InSb3Se6, sheet | PBEsol+D3 (remark: doubtful) | ionization potential (IP) 5.34 eV
Hf3SSe5, sheet | PBE | ionization potential (IP) 5.45 eV
tin dioxide, sheet, -1% uniaxial strain in its plane, at right angles to a shortest lattice vector | rSCAN | ionization potential (IP) 8.87 eV
WMoSe4, sheet | HSE06 | ionization potential (IP) 5.61 eV
NbReS4, sheet | PBE | ionization potential (IP) 5.71 eV
ZrTiSnSe6, sheet, +2.4% biaxial strain in its plane | PBE | ionization potential (IP) 5.89 eV
CPH6F, sheet | PBE (remark: doubtful) | ionization potential (IP) 6.45 eV
SnSSe, sheet | PBEsol (remark: doubtful) | ionization potential (IP) 6.29 eV
CdBiSbTe4, sheet | LDA | ionization potential (IP) 5.20 eV
HfSeTe, sheet, +1.5% biaxial strain in its plane | RPBE | ionization potential (IP) 4.87 eV
WSSe, sheet, -1.2% biaxial strain in its plane | WC (remark: doubtful) | ionization potential (IP) 5.78 eV
Bi4S3Te3, sheet, +0.8% biaxial strain in its plane | PBEsol | ionization potential (IP) 5.54 eV
VSSe, sheet | MS2 | ionization potential (IP) 6.04 eV
Mo3WS8, sheet, +3.2% biaxial strain in its plane | LDA | ionization potential (IP) 5.97 eV
MgCdCl4, sheet | PBEsol | ionization potential (IP) 7.89 eV
W2SSe3, sheet | PBE (remark: doubtful) | ionization potential (IP) 5.37 eV
molybdenum ditelluride, sheet, +2.4% biaxial strain in its plane | HSE06 | ionization potential (IP) 5.31 eV
In3GaSe3S, sheet, +1.2% biaxial strain in its plane | vdW-DF2 (remark: doubtful) | ionization potential (IP) 5.96 eV
GeSnCl4, sheet | PBE | ionization potential (IP) 6.85 eV
Sc2SSeTe, sheet | PBE+SOC (remark: doubtful) | ionization potential (IP) 5.29 eV
tungsten ditelluride, sheet, -3% uniaxial strain along a shortest lattice vector | SCAN | ionization potential (IP) 4.77 eV
HgZnCl4, sheet | HSE06@PBE | ionization potential (IP) 8.37 eV
nickel(II) bromide, sheet, +2% uniaxial strain in its plane, at right angles to a shortest lattice vector | PBEsol | ionization potential (IP) 5.78 eV
Bi2BrICl4, sheet | RPBE (remark: doubtful) | ionization potential (IP) 7.30 eV